First-principles data

orthorhombic SrBiO2I (Cmcm), uniaxial [100] strain of -1.5%
functional: PBEsol+D3
orientationally averaged effective hole mass (harmonic average): 1.637 m0
strain energy Es: 1.596 meV per atom
σ (uniaxial, tension positive): -1.539 GPa

L12 Ni3Mn (Pm-3m)
functional: PBEsol
density of states within about 0.2 eV of the Fermi energy: 1.138 states/eV per atom
average Fermi velocity: 2.185 10⁵ m/s
degree of spin polarisation around EF: 10.90 %
maximum local spin moment: 3.076 Bohr magnetons
observed: ordered moment = 3.18 μB (for Mn, ordered alloy, average Mn moment)